Calculations on Cr2MgSe8V2(001) (Imm2) with r²SCAN (remark: may be polar) yield a surface formation energy of 0.33 J m-2. With ensemble Monte Carlo (on r2SCAN's valleys corrected by HSE06), we obtain for GaSnS3 (P-31m) (remark: with the atoms held under strain) a transient electron drift velocity averaged over the initial 50 nm at 100 kV/cm of 2.49 10⁷ cm/s and a v_drift (electrons, F = 100 kV/cm) of 0.86 10⁷ cm/s. With r²SCAN, we obtain for PbSe4Tl2Zr(100) (C2/c) (remark: may be polar) a surface formation energy of 0.58 J m-2. With HSE06, we obtain for AsO5P (P41212) a calculated band-gap energy of 4.72 eV. Calculations on ZrTaN (P4/nmm) with r²SCAN yield a bulk resistivity at room temperature of 20.6 μΩ·cm. With perturbation theory (r2SCAN), we obtain for Ag2AlGaS2Se2 (C2) an electronic contribution to the dielectric constant as entered in AMSET of 6.3. With HSE06, we obtain for SrTa2O6 (Pnma) an electronic part of the relative permittivity (εel) of 4.18, a lowest optical phonon frequency at Γ of 42 1/cm and a max. Gamma-point phonon frequency (incl. LO/TO splitting) of 926 1/cm. With r2SCAN's bands fitted to HSE06's (with spin-orbit coupling), we obtain for Pb3CdSe4 (R-3m) (temperature: 600, bands: hse06, carriers: electrons, doping: 19) an Eg of the adopted band structure in HSE06 with spin-orbit interaction of 0.43 eV. Calculations on Mg2Rb2Te3 (C2/c) with r2SCAN+rVV10 yield a shear modulus of 12 GPa and a Young modulus of 30 GPa. With r2SCAN+rVV10, we obtain for YMo2SbO9 (C2/c) a formation energy per atom of -2.41 eV/atom. With r²SCAN, we obtain for Ge4La3Pd7 (Immm) a bulk modulus B of 113 GPa. Calculations on Sc3Se4 (Cmmm) with r²SCAN yield a r2SCAN plasma frequency of 3.40 eV, a r2SCAN square-wire resistivity ρ (w = 8 nm, T = 300 K) of 47.9 μΩ·cm, a phonon-limited resistivity at 77 K from the Ziman formula (r2SCAN) of 3.48 μΩ·cm, a r2SCAN Drude scattering time τ at 300 K of 15.2 fs, a temperature coefficient of the phonon-limited resistivity at 300 K in r2SCAN of 0.374 % per K and a maximum-to-minimum directional resistivity ratio of 1.09.